Calculated properties

## amorphous In-Ga-Zn oxide (In:Ga:Zn = 1:3:6), Zn atom (with a share of the trapped electrons; neighbours O at 1.93, 2.02 and 2.12 Å; nearest metal Zn at 2.51 Å; 2.54 Å from the defect) at interstitial H (charge -1; as a hydroxyl; nearest metals Zn at 2.5 Å, Ga at 2.5 Å, Zn at 2.5 Å, Ga at 2.7 Å and Zn at 3.0 Å)
HSE06 ΔSCF on r2SCAN geometries results
remark: not checked against measurements; a learned potential made the glass; metals trap two of the electrons, and in HSE06 such forms are almost never as stable as charge +1; includes a lasting rearrangement of the glass; without the cell's charged background, about 0.2 eV higher per unit of positive charge
Zn 2p core-level shift (CLS) from the mean Zn binding energy in the pristine film: -0.04 eV

## amorphous In-Ga oxide (In:Ga = 2:1), In atom (bonded to 5 O and 1 H; to 6 O without the defect; 2.08 Å from the defect) at an O vacancy holding one H (charge +1; as H on metal; the missing O was bonded to 4 In; nearest metals In at 2.1 Å, In at 2.1 Å, In at 2.4 Å, In at 2.5 Å and Ga at 3.4 Å)
HSE06 on r2SCAN geometries results
remark: such values missed their lab check, which had only other elements; a learned potential made the glass
¹¹⁵In nuclear quadrupole coupling constant (C_Q): -278 MHz

## slab model of the monoclinic HfO₂ (1̄11) surface (P21/c, free-standing, 6 cation layers), bare, doped with 2 N for O and 1 O vacancy per 44 Å² cell, dopants in the second cation layer
r2SCAN+rVV10 results
remark: not checked against measurements; includes a move of the O vacancy to the surface
E_sol (NH₃ in, H₂O out): 2.917 eV per N
vacuum-level offset of the doped film minus that of the undoped film (dopant-side face relative to the opposite face): -0.55 eV

## elementary step RuF₅* + AlH₂* → RuF₄* + AlH₂F* on Al/Ru-terminated RuAl(110)
harmonic transition-state theory on rev-vdW-DF2 results
remark: this method missed its lab check on barriers; the saddle has no imaginary mode on a rigid slab
log10 of the reverse rate constant in s⁻¹ at 300 °C, per site at unit coverages: -9.5

## amorphous ternary oxide containing gallium and zinc in a mole ratio of 5 to 1, O atom (bonded to 2 Ga and 1 Zn at 1.84 to 1.94 Å), defect-free, quenched sample 5
LAK on r2SCAN geometries results
remark: such values missed their lab check; a learned potential made the glass
C_Q (e²qQ/h) of ¹⁷O: 5.28 MHz

## AlH(iPr-amd) adsorbed on Al/Cu-terminated θ-CuAl2(101), iPr-amd: N,N'-diisopropylacetamidinate
optB88-vdW//rev-vdW-DF2 results
remark: the same calculation in rev-vdW-DF2 missed its lab check
energy of formation from Al(s), CH₄(g), NH₃(g) and H₂(g): 4.45 eV

## amorphous In-Ga-Zn-O (In:Ga:Zn = 2:3:1), O atom (bonded to 2 In and 1 Ga; 3.99 Å from the defect) at an O vacancy holding one H (charge -1; as H on metal; the missing O was bonded to 1 In, 2 Ga and 1 Zn; nearest metals Ga at 1.6 Å, Ga at 1.8 Å, Zn at 2.5 Å, In at 2.8 Å and Ga at 3.3 Å)
HSE06 on r2SCAN geometries results
remark: such values missed their lab check; a learned potential made the glass; metals trap two of the electrons, and in HSE06 such forms are almost never as stable as charge +1
C_Q (e²qQ/h) of ¹⁷O: -2.57 MHz

## (110)-oriented silicon with hydrogen surface termination outside the reaction site, band of the Si-C stretch of CH3 bonded to Si (one mode per cell) at the reacting site after the step SiH3CH3(g) → SiH3* + CH3* (at two bonded surface atoms (bare Si and bare Si)), 1.3 nm² cell
rev-vdW-DF2 results
remark: the product may have lower forms
harmonic vibrational frequency: 663 1/cm

## dissociation of adsorbed HI into adsorbed H and I on Ir(111) with 2.9 preadsorbed PF₃ per nm², 1.03 nm² cell
r2SCAN+rVV10//rev-vdW-DF2 results
remark: not checked against measurements
surface reaction energy ΔE, each adsorbate in its own cell: -1.88 eV

## 2nd intermediate of F⁻ cleaving the Si–N bond of Si(NH₂)₃–NH₂ (cluster model, silicon nitride) in aqueous solution, 6 further explicit waters, etchant at 1 mol/L, associative path; at this point: adduct
B3LYP-D4/C-PCM results
r(Si–N_leaving): 1.998 Å
internuclear separation R(Si–F) of the new bond: 1.728 Å
angle between the newly formed bond and the leaving-group bond: 179 °

## gaseous N2, name: nitrogen
binary-encounter-Bethe (BEB) theory on G0W0 levels//ωB97X-D3(BJ) results
remark: this method missed its lab check
maximum total EI cross section: 2.72 Å²

## gas-phase protolysis Mo(CH2CHCH2)Cp(CO)2 + (CH3)3CNH2 → Mo((CH3)3CNH)Cp(CO)2 + CH3CHCH2
PBE0-D3(BJ)//ωB97X-D3(BJ) results
remark: the same calculation in ωB97M-V missed its lab check on transition metals' reaction enthalpies
ΔH of reaction at 298 K: 51.9 kJ/mol